First-principles data

VWRhNi in Pmmm by DFT-PBEsol → bulk modulus B 274 GPa
CaPdRhP2 in I-4m2 by DFT (LDA) → V/N 15.4 Å3/atom